First-principles data

FePt (R-3m, no. 166) | PET-OMat-S (machine-learned potential) | energy relative to the CsCl type structure -69.77 meV/atom
L10 FeNi | EAM (force field) | energy relative to the CsCl type structure -57.76 meV/atom
NiTi (R-3m) | PBEsol (remark: doubtful: it includes the strain energy of another functional's geometry) | energy relative to the CsCl type structure 257.6 meV/atom
L10 CoPt | PBE (remark: doubtful: it includes the strain energy of another functional's geometry) | energy relative to the CsCl type structure -176.6 meV/atom
ordered In0.5Ga0.5 (R-3m, no. 166) | SevenNet-0 (machine-learned potential) | energy relative to the CsCl type structure 0.76 meV/atom
NbRu (Cmmm, no. 65) | r2SCAN (remark: doubtful: it includes the strain energy of another functional's geometry) | energy relative to the CsCl type structure 104.3 meV/atom
MnPd (R-3m, no. 166) | SevenNet-l3i5 (machine-learned potential) (remark: not the ground state) | energy relative to the CsCl type structure 253.6 meV/atom
CoFe (Cmmm, no. 65) | LDA (remark: doubtful: it includes the strain energy of another functional's geometry) | energy relative to the CsCl type structure 21.62 meV/atom
TiZn (R-3m) | r2SCAN (remark: doubtful: it includes the strain energy of another functional's geometry) | energy relative to the CsCl type structure 201.7 meV/atom
CuZr (Cm, no. 8) | MEAM (force field) | energy relative to the CsCl type structure -34.73 meV/atom
GaBi (R-3m, no. 166) | PBEsol (remark: doubtful: it includes the strain energy of another functional's geometry) | energy relative to the CsCl type structure 47.10 meV/atom